DFT results

1. Al7P2As5 (R3m), biaxially strained by +1% in the (0001) plane, cell otherwise fixed: DFT (PBE) (remark: doubtful) CBM effective mass 0.34 mₑ
2. TiFeCoPt (P4mm), [110] axis strained by +3%, remaining dimensions unchanged: DFT (PBE) average nearest-neighbour interatomic distance 2.522 Å, d_min(Ti–first shell) 2.543 Å, longest Ti bond length in the first coordination shell 2.717 Å
3. TaTeSe, ultrathin sheet: MACE-MPA-0 (machine-learned potential) (remark: without LO-TO splitting) highest optical phonon frequency at Γ 226 cm⁻¹
4. hawleyite (CdS), (110) plane strained biaxially by -1%: GW (G₀W₀@PBE) calculated band gap 1.92 eV; vs expt.: unstrained CdS (sphalerite, F-43m): band gap 2.42 eV (298 K)